Task: estimate the DFT (r2SCAN) result for CsAuSn15Te15 [P1].
Answer: density 6.23 g/cm³, energy above competing phases 44 meV/atom and cohesive energy 2.99 eV/atom

Q: What does r2SCAN+rVV10 give for LiGe10MoTe8Se4 [No. 156]?
A: The density is 5.96 g/cm³, the energy above competing phases is 109 meV/atom and the cohesive energy is 3.45 eV/atom.

Task: estimate the r2SCANh result for TlBi7Ga15IrO36 [No. 1].
Answer: density 7.44 g/cm³

Q: What does DFT (r2SCAN) give for Ni3IrGe4 [No. 11]?
A: The density is 9.83 g/cm³, the energy above competing phases is 5 meV/atom, the cohesive energy is 4.87 eV/atom and the states at Fermi level is 0.33 per eV per atom.

Q: What does DFT-PBEsol give for ThSiS4 [P21/c]?
A: The density is 4.89 g/cm³ and the energy above competing phases is 69 meV/atom.

Task: estimate the DFT (r2SCAN) result for Ba3ZnO [No. 62].
Answer: density 5.10 g/cm³, energy above competing phases 29 meV/atom, cohesive energy 3.25 eV/atom and states at Fermi level 0.41 per eV per atom

Task: estimate the r2SCAN+rVV10 result for Cs4RbTh10Ga24 [Pmm2].
Answer: density 6.79 g/cm³, energy above competing phases 37 meV/atom, cohesive energy 4.18 eV/atom and states at Fermi level 0.27 per eV per atom

Task: estimate the DFT (r2SCAN) result for Hf2PtN [Cmcm].
Answer: density 15.76 g/cm³, energy above competing phases 118 meV/atom, cohesive energy 7.30 eV/atom and states at Fermi level 0.60 per eV per atom

Q: What does DFT (r2SCAN) give for Ni18SiSb17 [No. 189]?
A: The density is 8.63 g/cm³, the energy above competing phases is 22 meV/atom, the cohesive energy is 3.91 eV/atom and the states at Fermi level is 0.43 per eV per atom.

Task: estimate the DFT (r2SCAN) result for Na3TaO4 [No. 91].
Answer: density 5.42 g/cm³ and cohesive energy 5.33 eV/atom

Task: estimate the DFT (r2SCAN) result for Hf5Re12Os12 [No. 217].
Answer: density 19.97 g/cm³, energy above competing phases 88 meV/atom, cohesive energy 7.82 eV/atom and states at Fermi level 0.75 per eV per atom

Q: What does DFT (r2SCAN) give for Zr3Ti3BBi2 [No. 189]?
A: The density is 8.03 g/cm³, the energy above competing phases is -3 meV/atom, the cohesive energy is 5.14 eV/atom and the states at Fermi level is 0.24 per eV per atom.

Q: What does DFT (r2SCAN) give for InVO4-III?
A: The density is 4.69 g/cm³, the energy above competing phases is -44 meV/atom and the cohesive energy is 5.35 eV/atom.
In experiments on InVO4 (phase not stated), the density is 4.61 g/cm³ (crystalline phase).

Task: estimate the r2SCAN+rVV10 result for BiIn2O3F3 [Pnma].
Answer: density 7.06 g/cm³, energy above competing phases 62 meV/atom and cohesive energy 4.30 eV/atom

Q: What does DFT (r2SCAN) give for Hg2ZnS3 [No. 36]?
A: The density is 6.59 g/cm³, the energy above competing phases is 27 meV/atom and the cohesive energy is 2.34 eV/atom.

Q: What does DFT (r2SCAN) give for ErY2CuO6 [No. 1]?
A: The density is 6.60 g/cm³ and the energy above competing phases is 20 meV/atom.

Q: What does r2SCAN+rVV10 give for CdInBr3 [No. 63]?
A: The density is 5.24 g/cm³, the energy above competing phases is 8 meV/atom and the cohesive energy is 2.60 eV/atom.

Task: estimate the DFT (r2SCAN) result for Sc6Cu16Al7 [Fm-3m].
Answer: density 5.82 g/cm³, energy above competing phases -15 meV/atom, cohesive energy 4.25 eV/atom and states at Fermi level 0.39 per eV per atom

Task: estimate the r2SCAN+rVV10 result for simple hexagonal Sn.
Answer: density 7.29 g/cm³, energy above competing phases 79 meV/atom, cohesive energy 3.39 eV/atom and states at Fermi level 0.46 per eV per atom
Experimentally, Sn (I41/amd) has a cohesive energy of 3.13 eV per atom (0 K). Experimentally, Sn (white tin (tetragonal), I41/amd) has a density of 7.31 g/cm³.

Q: What does DFT (r2SCAN) give for CuAu3 [No. 217]?
A: The density is 16.74 g/cm³, the energy above competing phases is 39 meV/atom, the cohesive energy is 3.54 eV/atom and the states at Fermi level is 0.28 per eV per atom.

Task: estimate the DFT (r2SCAN) result for KAg3Mg4P4O16 [No. 173].
Answer: density 3.78 g/cm³, energy above competing phases 247 meV/atom and cohesive energy 4.81 eV/atom

Task: estimate the DFT (r2SCAN) result for CdGa2O4 [No. 166].
Answer: density 6.27 g/cm³, energy above competing phases 113 meV/atom and cohesive energy 4.30 eV/atom
As measured, CdGa2O4 (spinel, Fd-3m) has a density of 6.62 g/cm³ (X-ray density).

Q: What does DFT (r2SCAN) give for Co2GeAs5 [Imm2] (no spin)?
A: The density is 6.75 g/cm³, the cohesive energy is 3.62 eV/atom and the states at Fermi level is 0.215 per eV per atom.

Q: What does DFT (r2SCAN) give for AgPd7O12 [No. 10]?
A: The density is 7.69 g/cm³, the energy above competing phases is -7 meV/atom, the cohesive energy is 3.79 eV/atom and the states at Fermi level is 0.24 per eV per atom.

Task: estimate the DFT (LDA) result for Nb4AuC3 [P63/mmc].
Answer: density 9.95 g/cm³, energy above competing phases 41 meV/atom and states at Fermi level 0.49 per eV per atom

Q: What does DFT (r2SCAN) give for ScZrBS2 [No. 156]?
A: The density is 3.49 g/cm³, the cohesive energy is 5.39 eV/atom and the states at Fermi level is 0.473 per eV per atom.

Task: estimate the DFT (r2SCAN) result for BaCu4Se3 [Cmcm].
Answer: density 6.52 g/cm³, energy above competing phases 9 meV/atom and cohesive energy 3.86 eV/atom

Q: What does DFT (r2SCAN) give for Zr7O2N6 [No. 194]?
A: The density is 6.82 g/cm³, the energy above competing phases is 63 meV/atom, the cohesive energy is 7.20 eV/atom and the states at Fermi level is 0.06 per eV per atom.

Q: What does r2SCAN+rVV10 give for Cs5C6 [C2221]?
A: The density is 2.54 g/cm³, the energy above competing phases is 66 meV/atom, the cohesive energy is 4.55 eV/atom and the states at Fermi level is 0.57 per eV per atom.

Q: What does DFT (r2SCAN) give for CuPb2Sn [I4/mcm]?
A: The density is 9.93 g/cm³, the energy above competing phases is 80 meV/atom, the cohesive energy is 3.12 eV/atom and the states at Fermi level is 0.40 per eV per atom.

Q: What does DFT (r2SCAN) give for Ba2Ag2O5 [No. 84]?
A: The density is 6.15 g/cm³, the energy above competing phases is 78 meV/atom, the cohesive energy is 4.08 eV/atom and the states at Fermi level is 0.27 per eV per atom.

Task: estimate the r2SCAN+rVV10 result for Mg3Ag2Si2 [No. 122].
Answer: density 4.52 g/cm³, energy above competing phases 148 meV/atom, cohesive energy 3.07 eV/atom and states at Fermi level 0.13 per eV per atom